First-principles data

isolated B⁰–Cu⁰ atom pair, lowest electronic state obtained, classical binary collision, repulsive part of the potential only, copper on boron at rest, incident energy in the lab frame; scalar-relativistic r2SCAN (remark: not checked against measurements); nuclear stopping cross section (at 688 eV): 305 eV Å²; nuclear stopping cross section (at 2064 eV): 520 eV Å²; nuclear stopping cross section (at 6878 eV): 780 eV Å²; nuclear stopping cross section (at 20635 eV): 942 eV Å²
isolated Ti⁰–Rb⁰ atom pair, lowest electronic state obtained, classical binary collision, repulsive part of the potential only, rubidium on titanium at rest, incident energy in the lab frame; scalar-relativistic r2SCAN (remark: not checked against measurements); nuclear stopping cross section (at 279 eV): 541 eV Å²; nuclear stopping cross section (at 836 eV): 966 eV Å²; nuclear stopping cross section (at 2786 eV): 1630 eV Å²; nuclear stopping cross section (at 8357 eV): 2370 eV Å²